Simulation summary

Crystal; Symmetry; Case; Method; Remark; Huang Rhys factor (charge -1, from the geometry of charge -2); Effective phonon energy (charge -1, along the -1/-2 configuration coordinate) [meV]; Huang Rhys factor (charge -2, from the geometry of charge -1); Effective phonon energy (charge -2, along the -1/-2 configuration coordinate) [meV]; Emission width at 0 K (hole capture at charge -2) [eV]
alpha-quartz SiO2; P3221; S on O's site next to a vacancy of O, net spin 1 μB at charge -1 and 0 μB at charge -2, in a metastable form at charge -1; HSE06; "the same atoms are lower as another defect; it has rearranged away from the named sites; one vibration describes it poorly; such values missed their lab check"; 110; 24; 75; 26; 0.54